- Ti5Ge3 in P63/mcm, r2SCAN structure: HSE06 + Boltzmann transport with a constant relaxation time (remark: the same calculation in r2SCAN missed its lab check on Hall coefficients for a constant mean free path; a component's sign depends on the scattering that is assumed) ordinary weak-field Hall coefficient at 295 K (negative if electron-like) (field along a) 3.21 ×10⁻¹⁰ m³/C, ordinary weak-field Hall coefficient at 295 K (negative if electron-like) (field along c) 12.6 ×10⁻¹⁰ m³/C, ordinary weak-field Hall coefficient at 295 K (negative if electron-like) (averaged over directions) 6.35 ×10⁻¹⁰ m³/C
- full-Heusler LuPd₂Sn: RPBE + Boltzmann transport with electron-phonon scattering (remark: the same calculation in r2SCAN missed its lab check on Hall coefficients for a constant mean free path) ordinary weak-field Hall coefficient at 295 K (negative if electron-like) 4.39 ×10⁻¹⁰ m³/C, phonon-limited Hall mobility at 295 K 11 cm²/(V s)
- orthorhombic La₂CuGe₆ in Amm2, r2SCAN structure, axes b < a < c: HSE06 + Boltzmann transport with a constant mean free path (remark: the same calculation in r2SCAN missed its lab check; so anisotropic that a polycrystal's value can lie far from the mean) ordinary weak-field Hall coefficient at 295 K (negative if electron-like) (field along a) 8.81 ×10⁻¹⁰ m³/C, ordinary weak-field Hall coefficient at 295 K (negative if electron-like) (field along b) 14.5 ×10⁻¹⁰ m³/C, ordinary weak-field Hall coefficient at 295 K (negative if electron-like) (field along c) 8.59 ×10⁻¹⁰ m³/C, ordinary weak-field Hall coefficient at 295 K (negative if electron-like) (averaged over directions) 10.6 ×10⁻¹⁰ m³/C
- tetragonal BaCu₈P₄ in I4/m, r2SCAN structure: LAK + Boltzmann transport with a constant relaxation time (remark: the same calculation in r2SCAN missed its lab check on Hall coefficients for a constant mean free path; so anisotropic that a polycrystal's value can lie far from the mean) ordinary weak-field Hall coefficient at 295 K (negative if electron-like) (field along a) 2.89 ×10⁻¹⁰ m³/C, ordinary weak-field Hall coefficient at 295 K (negative if electron-like) (field along c) 10.0 ×10⁻¹⁰ m³/C, ordinary weak-field Hall coefficient at 295 K (negative if electron-like) (averaged over directions) 5.26 ×10⁻¹⁰ m³/C